Calculated properties

r2SCAN run on low-density amorphous InGaZnO4 (5.24 g/cm³), O atom (bonded to 3 In; 3.31 Å from the defect) at interstitial H (charge -1; as a hydroxyl; nearest metals Ga at 2.5 Å, In at 2.6 Å, In at 2.9 Å, Ga at 2.9 Å and In at 3.0 Å) (remark: such values missed their lab check; a learned potential made the glass; metals trap two of the electrons, and in HSE06 such forms are almost never as stable as charge +1; includes a lasting rearrangement of the glass) finished: C_Q (e²qQ/h) of ¹⁷O = 5.89 MHz, asymmetry η_Q of the quadrupole coupling tensor = 0.46